Computed values

formula; space group; functional; density ρ [g/cm³]; E_coh [eV per atom]
KLaMoO6Ta; C2/c; DFT-r2SCAN; 7.02; 6.41